Simulation summary

According to LAK on r2SCAN geometries, an O atom (bonded to 2 In and 2 Zn; 2.55 Å from the defect) at interstitial H (charge -1; as H on metal; nearest metals Ga at 1.6 Å, In at 1.9 Å, Zn at 2.7 Å, Zn at 3.0 Å and Ga at 3.2 Å) in amorphous indium gallium zinc oxide with an atomic ratio of In:Ga:Zn = 2:1:3 (remark: such values missed their lab check; a learned potential made the glass; usually not the lowest form at this charge) has a ¹⁷O NMR quadrupolar coupling parameter C_Q of 2.24 MHz.

At the rev-vdW-DF2//r2SCAN+rVV10 level, the etch step *HfF4 + *O + HF(g) + H2O(g) → *HfF4-F + *O-H + H2O(g) (HF splitting its H-F bond over HfF4 and O, with H2O as the proton's relay) on fluorinated m-HfO2(-111) with 18.3 F/nm² (Hf site with initial d(Hf–O) = 1.96, 1.98, 2.22 Å and d(Hf–F) = 2.01, 2.05, 2.14, 2.34 Å, 1.31 nm² supercell) (remark: not checked against measurements; an adsorbed atom ends beneath the surface; other bonds change too; the surface is metastable, as it has a lower form) shows a lowest reaction energy found among the sites, separated reactants to separated products of -0.17 eV.

According to DFT-LDA, Pca2₁ Hf0.5Zr0.5O2 with 12.5% Ta on cation sites and 6.25% N on anion sites (zero pressure, single Hf14Zr14Ta4O60N4 SQS realization, uniform (no nucleation or domain walls) switching through the tetragonal phase) (remark: the same calculation in r2SCAN+rVV10 missed its lab check; the tetragonal structure is distorted; real films switch at far lower fields) has a theoretical intrinsic coercivity from the steepest slope of the polarization-reversal path, forward of 16.3 MV/cm and an intrinsic coercive field from the maximum slope of the switching path, backward of 16.1 MV/cm.

At the r2SCAN on r2SCAN+rVV10 geometries level, an N atom (in C6H14N; bonded to 2 C, and to Ge of the surface) of the adsorbed product of the step SiH3(NiPr2) → SiH3* + NiPr2* on clean (100) surface of germanium with p(2×2) ordering of buckled dimers (adsorbed at an areal density of 0.78/nm²) (remark: the product may have lower forms) shows a ground-state QTAIM charge of N of -1.25 e, a final-state partial charge on N from Bader analysis, including the charge of the core hole of -1.19 e and a core-hole-induced increase in the adsorbate's Bader electron count (overestimates CT) of 0.36.

At the harmonic transition-state theory on rev-vdW-DF2 level, the reaction Si3H8* → SiH3SiH2* + SiH3* on Ru/Si-terminated CsCl-type RuSi(110) precovered with 2.1 tmm per nm² (0.97 nm² cell, tmm: trimethylenemethane) (remark: this method missed its lab check on clean surfaces' barriers; the barrier may be far too high, as the path may not begin at the reactant's lowest pose; the layer rearranges into a higher form than its reference, and a lower one may exist) shows a log10 of the reactive sticking coefficient at 300 °C, neglecting site blocking by the layer of 0.0.

According to optB88-vdW//rev-vdW-DF2, CCCH2CH2CHO* + O* → CCCH2CH2CO* + OH* on Ir(100) (remark: the same calculation in rev-vdW-DF2 missed its lab check) has an activation energy relative to the separately adsorbed reactants of 0.44 eV.

According to binary-encounter-Bethe (BEB) theory on G0W0 levels//ωB97X-D3(BJ), gaseous Sc(SH)3 (name: tris(sulfanyl)scandium) (remark: not checked against measurements) has a ⟨σ_ion v⟩ for Maxwellian electrons at kT_e = 2 eV of 6.7e-16 m³/s, a ⟨σ_ion v⟩ for Maxwellian electrons at kT_e = 3 eV of 5.1e-15 m³/s, a ⟨σ_ion v⟩ for Maxwellian electrons at kT_e = 5 eV of 3e-14 m³/s and a ⟨σ_ion v⟩ for Maxwellian electrons at kT_e = 10 eV of 1.4e-13 m³/s.

At the r2SCAN meta-GGA level, an O atom (neighbours Ga at 1.84 Å (which has 4 O), Ga at 1.89 Å (4 O), Ga at 2.15 Å (3 O); 3.27 Å from the defect) at an O vacancy holding one H (charge -1; as H on metal; the missing O was bonded to 1 In and 2 Ga; nearest metals In at 1.7 Å, Ga at 1.9 Å, Ga at 1.9 Å, Ga at 3.2 Å and Ga at 3.6 Å) in amorphous indium gallium zinc oxide with an atomic ratio of In:Ga:Zn = 1:4:1 (remark: not checked against measurements; a learned potential made the glass; metals trap two of the electrons, and in HSE06 such forms are almost never as stable as charge +1; without the cell's charged background, about 0.2 eV higher per unit of positive charge; with the core hole its sign may differ) shows an initial-state contribution to the O 1s binding energy shift from the average over O atoms in the defect-free film of 0.20 eV and an initial-state O 1s core-level binding energy shift relative to the same atom in the defect-free structure of -0.53 eV.

At the r2SCAN meta-GGA level, an In atom (with a share of the trapped electrons; neighbours O at 2.12, 2.17, 2.29 and 2.48 Å; nearest metal Ga at 2.58 Å; 2.09 Å from the defect) at an O vacancy holding one H (charge -1; as H on metal; the missing O was bonded to 1 In and 2 Ga; nearest metals Ga at 1.8 Å, In at 2.1 Å, Ga at 2.1 Å, Ga at 3.4 Å and Ga at 3.6 Å) in a-InGaO (In:Ga = 1:5) (remark: a learned potential made the glass; metals trap two of the electrons, and in HSE06 such forms are almost never as stable as charge +1) shows a s-electron gain inside the atomic sphere vs. the same atom with no defect of 0.23.

According to r2SCAN+rVV10, B3-type Al0.67Sc0.33N with cation-site occupancies of 4.17% Mg and 4.17% Hf (fully relaxed Al28Sc16Hf2Mg2N48 supercell, one special quasi-random structure) has a mean net Bader charge of Al of 2.48 e, a mean net Bader charge of Sc of 1.86 e, a mean net Bader charge of Mg of 1.69 e, a mean net Bader charge of Hf of 2.29 e and a mean net Bader charge of N of -2.23 e.

At the harmonic transition-state theory on rev-vdW-DF2 level, *SiH3CH2CHCH2 decomposition to *CH2CHCH2 + *SiH3 over the Ni/Si-terminated (010) facet of NiSi (lattice constants b < a < c) (remark: this method missed its lab check on barriers; a pose with a barely broken bond is lower; a much lower path may exist) shows a log10(k_rev/s⁻¹) at 300 °C, per site at unit coverages of 2.8.

At the HSE06-D3(BJ) level, the band of the scissor of NH2 bonded to Si (2 modes per cell) at the reacting site before the step N-H* + SiMe3(NMe2) → N-SiMe3* + HNMe2 on β-Si3N4(10-10) with 4.5 NH2 and 4.5 NH per nm² (1.3 nm² cell) (remark: not checked against measurements) shows an IR intensity per cell from the dynamic dipole normal to the surface of 42 km/mol.

At the RPBE//rev-vdW-DF2 level, the reaction CoCp(CO)2* → Co(cyclo[CCHCHCHCH])(CO)2* + H* on Co/Si-terminated CoSi(100) precovered with 1.9 (Cp) per nm² (1.56 nm² cell) (remark: an adsorbed state may be short-lived) shows an activation energy from the adsorbed reactant of 0.47 eV.

At the LAK on r2SCAN geometries level, an O atom (bonded to 4 Ga at 1.87 to 2.14 Å) in amorphous indium gallium zinc oxide with an atomic ratio of In:Ga:Zn = 2:3:1 (sample 3, generated by quenching, no defect introduced) (remark: such values missed their lab check; a learned potential made the glass) shows a ¹⁷O NMR quadrupolar coupling parameter C_Q of 2.61 MHz.

At the rev-vdW-DF2 level, the band of the rock of CH3 bonded to Si (the highest in wavenumber of 3 such; 3 modes per cell) at the reacting site before the step O-SiMe3* + SiH(NMe2)3 → O-SiH(NMe2)2* + SiMe3(NMe2) (earlier: SiMe3(NMe2) binds at O-H and loses NMe2 as HNMe2) on (101) surface of α-cristobalite SiO2 with 4.9 Q³ silanols/nm² (slab model with a cell area of 1.6 nm²) (remark: not checked against measurements) shows an IR intensity per cell from the dynamic dipole normal to the surface of 35 km/mol.

At the TASK on r2SCAN geometries level, AlSb:Zn (F-43m, [Zn] = 1.1×10²¹ cm⁻³, 6.25% of the Al sublattice) (ordered doping with neutral centers, lattice parameters constrained to undoped r2SCAN+rVV10 values, excluding spin-orbit coupling) (remark: not checked against measurements) shows a cell volume times rms matrix element of the dopant potential between valence states separated by 0.72 Å⁻¹ and lying 0.22 eV from the band edge of 95 eV Å³.

According to r2SCAN molecular dynamics, the recoil ejection of H from the surface of initially clean Cu(111) with 1.5 H atoms added per nm² (outermost H atom with 3 H-Cu bonds to the surface, recoil along the outward surface normal, 0.66 nm² cell, 0 K) (remark: this method missed its lab check on differences between elements' cohesive energies) has a recoil energy threshold of 2.65 eV and a threshold recoil energy normalized to the frozen-atom removal energy of 1.00.

At the r2SCAN+rVV10 level, a shorted metal-ferroelectric-metal structure of Pca2_1 HfO2(111) with Co(0001) as top and bottom electrodes (monodomain layer 6 cation planes thick, abrupt junctions, hcp Co strained to be commensurate with it, P taken as the difference from cubic fluorite) (remark: not checked against measurements; an electrode reconstructed) shows a P_z(film center)/P_z(bulk) of 105 %.

According to LAK on r2SCAN geometries, a Zn atom (bonded to 4 O; 3.17 Å from the defect) at an O vacancy holding two H (charge 0; as two H on metals; the missing O was bonded to 1 In and 3 Zn; nearest metals Zn at 1.8 Å, In at 1.9 Å, Zn at 2.0 Å, Zn at 3.2 Å and Zn at 3.2 Å) in underdense amorphous InGaZnO4 of density 4.75 g/cm³ (remark: such values missed their lab check; a learned potential made the glass; includes a lasting rearrangement of the glass) has a ⁶⁷Zn quadrupolar coupling constant C_Q of -7.8 MHz.

According to RPBE//rev-vdW-DF2, the reaction Ru(EtCp)2* → Ru(cyclo[C(CHCH3)CHCHCHCH])(EtCp)* + H* on Al-terminated RuAl(100) precovered with 22.3 Ru per nm² (periodic surface cell of 1.61 square nanometres) (remark: an adsorbate's ring lies on the surface, and has nearly left its metal; it may split as it lands; the search may have missed a lower arrangement of the layer) has an activation energy from the adsorbed reactant of 0.16 eV.

According to DD-r2SCAN, an O vacancy paired with a La-for-Hf substitution in ordered Hf0.5Zr0.5O2 (space group Pc) (ordered alloy, ground-state structure in each charge state) (remark: not checked against measurements) has a relaxation volume of the defect with charge +1, electron chemical potential at the VBM of 8.7 Å^3, a relaxation volume in charge state +1 with the Fermi level at the conduction band minimum of 10.9 Å^3, a formation energy shift per percent of tensile biaxial (001) strain, q = +1, at E_F = E_V of -131 meV/% and a slope of defect formation energy vs. tensile strain, uniaxial stress along [100], charge +1, Fermi level at the valence band edge of -86 meV/%.

According to G0W0@ωB97X-D3(BJ)//ωB97X-D3(BJ), gaseous SnF3(OH) (name: trifluoro(hydroxo)tin) (remark: not checked against measurements) has an IE of occupied level 8, numbered from the top with degenerate levels merged of 32.1 eV and an IE of occupied level 9, numbered from the top with degenerate levels merged of 36.7 eV.

At the LAK on r2SCAN geometries level, an O atom (bonded to 3 In at 2.08 to 2.23 Å) in amorphous form of In2O3 (sample 7, generated by quenching, no defect introduced) (remark: such values missed their lab check; a learned potential made the glass) shows a ¹⁷O NMR quadrupolar coupling parameter C_Q of -3.32 MHz.

At the HSE06+rVV10 on r2SCAN+rVV10 geometries level, V single atom on defective free-standing 1H-MoTe2 monolayer with one missing Mo atom (remark: not checked against measurements; leaving the opening costs more) shows a barrier to cross the sheet from its most stable binding site of 5.57 eV.

At the G0W0@r2SCAN + r2SCAN+rVV10 relaxation energies level, a Pb-for-Zn substitution in sphalerite ZnTe (remark: spin-orbit coupling matters here, and is left out; a charge may not be stable; not converged with the cell's size; not checked against measurements) shows an ε(+/2+) − E_v of 0.21 eV.

According to RPBE ΔSCF on r2SCAN+rVV10 geometries, a C atom (bonded to 3 H and C; one of 12 alike) of intact adsorbed Hf(OtBu)4 on adsorbate-free Ru(0001) (adsorbed at an areal density of 0.63/nm²) (remark: its lab check passed, but had no case like this) has an E_B(C 1s) (E_F = 0, calibrated to one experimental line) of 284.41 eV.

According to LAK on r2SCAN geometries, an In atom (bonded to 5 O; 2.69 Å from the defect) at interstitial H (charge -1; as a hydroxyl; nearest metals Zn at 2.3 Å, Zn at 2.6 Å, In at 2.7 Å, In at 2.7 Å and In at 3.0 Å) in a-InZnO (In:Zn = 5:1) (remark: such values missed their lab check, which had only other elements; a learned potential made the glass; it may ionize in a larger cell; metals trap two of the electrons, and in HSE06 such forms are almost never as stable as charge +1; includes a lasting rearrangement of the glass) has a ¹¹⁵In quadrupolar coupling constant C_Q of 262 MHz.

At the r2SCAN-D4/SMD//B3LYP-D4 level, the aqueous cleavage of the Si-Si bond of SiF3-Si(SiH3)2GeH3 (a cluster model of SiGe) by HF (3 further explicit waters, etchant at 1 mol/L, associative path) (remark: this method missed its lab check; in ωB97M-V/SMD it lies below a neighboring minimum, so is no barrier from that side) shows a free energy of TS1 (Si–F formation with H transfer) relative to the isolated reactants at 25 °C of 25.0 kJ/mol.

At the DFT (PBEsol) level, Cl substituting for Si at the Σ9 (221)[1-10] symmetric tilt grain boundary in fluorite CoSi2 (one solute atom per 1.27 nm²) (remark: not checked against measurements) shows a solute segregation energy to the energetically preferred site from a substitutional site in bulk CoSi2 (negative if bound) of -0.82 eV.

At the DFT-LDA level, Cd-doped rock-salt MgO (8 Cd replacing Mg in 16 formula units) (one quasirandom arrangement, vanishing stress tensor, sp. gr. P1, pseudocubic directions labeled so that a ≤ b ≤ c) (remark: the same calculation in r2SCAN+rVV10 missed its lab check; the gap is narrow, which makes responses unsure) shows a ratio of the soft-mode dielectric strength to the ionic permittivity along a of 0.11, a fractional soft-mode contribution to ε_ion along b of 0.10 and a soft-mode fraction of the ionic dielectric tensor component ε_ion,cc of 0.28.

According to HSE06 hybrid DFT, Sn replacing Ga near the interface of an amorphous Al2O3 layer on amorphous InGa3Zn2O8 (distance to interface 1 = 4.3 Å, in a-InGa3Zn2O8, O coordination number 4) (remark: one site in one model; shallow levels aren't counted; includes a wider rearrangement of the stack) has a Fermi-level-independent charge state in the band gap of amorphous InGa3Zn2O8 of 1 e.

According to optB86b-vdW, a parallel bilayer of GaSe-type InS on SnSe2 in AbC CaaC stacking (sites lettered from the bottom, anions in capitals, strained to a common lattice) (remark: not checked against measurements; sensitive to the choice of valence shells) has an energy relative to AbC AbbA stacking of 89.94 meV per unit cell and a d_int (distance between the layers' facing atomic planes) of 3.713 Å.